* (101) surface of α-cristobalite SiO₂ with a single-silanol density of 4.9 nm⁻², surface O atom (bonded to Si, and to Sc of the adsorbate; 0.4 Å below the adsorbate-free surface's top heavy atom) beside the adsorbed product of the step O-Sc(C5H5)2* + O3 → O-Sc(C5H5)(C5H5O3)* (earlier: ScCp3 binds at O-H and loses Cp as CpH), at a coverage of 0.61/nm²: r²SCAN+rVV10 (remark: the product may have lower forms) d(O–Si) 1.59 Å, distance from surface O to the bonded Sc atom of the adsorbate 1.95 Å